Compound; System; Theory; Remark; Energy relative to the mean of the two neighbouring charge states (positive if this form is never stable) [eV]
low-density non-crystalline InGaZnO4 (mass density 4.75 g/cm³); "O vacancy (charge +1; the missing O was bonded to 2 In and 1 Ga; nearest metals Ga at 1.8 Å, In at 2.3 Å, In at 2.6 Å, Zn at 2.7 Å and Ga at 3.1 Å)"; HSE06; "not checked against measurements; a learned potential made the glass"; 0.72